SnSiO4 (P2), +3% uniaxial strain along [100], other dimensions held by PBEsol => mean distance to the nearest neighbour 1.721 Å, shortest distance from Si to its first shell of neighbours 1.628 Å, longest distance from Si to its first shell of neighbours 1.651 Å
orthorhombic ordered In0.25Sc0.75N (Pmn2_1), fixed InGa3N4 cell by PBEsol => mean distance to the nearest neighbour 1.983 Å, mean distance from the Sc site to its 4 nearest neighbours 1.983 Å
VSe2, sheet by PBE => mean distance to the nearest neighbour 2.495 Å, height between the outermost atoms 3.153 Å, lattice constant a 3.349 Å, mean distance from the V site to its 6 nearest neighbours 2.495 Å
trigonal TiSnS3Te (P3m1), biaxially strained by +1% in the (0001) plane, cell otherwise fixed by PBE+D3(BJ) => mean distance to the nearest neighbour 2.559 Å, shortest distance from Sn to its first shell of neighbours 2.576 Å, longest distance from Sn to its first shell of neighbours 2.580 Å
HfVO4 (P-4m2) by PBEsol (remark: doubtful) => mean distance to the nearest neighbour 1.990 Å
monoclinic RuCuAl4 (P2_1/m), +3% axial strain along [001] at fixed cross-section by PBEsol => mean distance to the nearest neighbour 2.500 Å, shortest distance from Al to its first shell of neighbours 2.496 Å, longest distance from Al to its first shell of neighbours 3.139 Å
GeGaSbTe4, two-dimensional crystal by PBEsol => mean distance to the nearest neighbour 2.861 Å, height between the outermost atoms 10.54 Å, lattice constant a 4.100 Å, mean distance from the Ga site to its 6 nearest neighbours 2.877 Å
orthorhombic SnSi11 (C222), biaxially strained by +1.5% in the (001) plane, cell otherwise fixed by r2SCAN => mean distance to the nearest neighbour 2.516 Å, shortest distance from Sn to its first shell of neighbours 2.757 Å, longest distance from Sn to its first shell of neighbours 2.847 Å
trigonal VReS2Se2 (P3m1), fixed MoReS2Se2 cell by PBE+D3(BJ) => mean distance to the nearest neighbour 2.426 Å, mean distance from the V site to its 6 nearest neighbours 2.378 Å
monoclinic ZrWMo2N4 (P2/m), biaxially strained by +2% in the (010) plane, cell otherwise fixed by PBEsol => mean distance to the nearest neighbour 2.198 Å, shortest distance from N to its first shell of neighbours 2.163 Å, longest distance from N to its first shell of neighbours 2.295 Å
Ga4SbAs3 (P-43m), on the lattice of In4SbAs3 by r2SCAN => mean distance to the nearest neighbour 2.684 Å, mean distance from the Ga site to its 4 nearest neighbours 2.697 Å
La3Si2N3O4 (I-4m2), on the lattice of La3Ti2N3O4 by PBE => mean distance to the nearest neighbour 2.156 Å, mean distance from the Si site to its 5 nearest neighbours 1.945 Å
MnCoNiAl (P4mm), +1.5% shear strain between [110] and [001] by PBEsol => mean distance to the nearest neighbour 2.444 Å, shortest distance from Mn to its first shell of neighbours 2.431 Å, longest distance from Mn to its first shell of neighbours 2.887 Å
orthorhombic ordered NiGe0.5Si0.5 (Pmc2_1), [001]–[010] shear strain: +1.5% by LDA => mean distance to the nearest neighbour 2.273 Å, shortest distance from Si to its first shell of neighbours 2.240 Å, longest distance from Si to its first shell of neighbours 2.742 Å
trigonal TaWN2 (P3m1), biaxially strained by +3% in the (11-20) plane, cell otherwise fixed by PBE => mean distance to the nearest neighbour 2.029 Å, shortest distance from W to its first shell of neighbours 2.015 Å, longest distance from W to its first shell of neighbours 2.159 Å
tetragonal SrCu2O2 (I4_1/amd), biaxially strained by +2% in the (110) plane, cell otherwise fixed by r2SCAN => mean distance to the nearest neighbour 1.988 Å, shortest distance from O to its first shell of neighbours 1.853 Å, longest distance from O to its first shell of neighbours 1.853 Å